First-principles data

We ran G₀W₀@r2SCAN on Hf1 K2 S3 (Fddd) and found that its calculated difference between the direct and fundamental G0W0 band gaps without excitonic effects is 0.19 eV.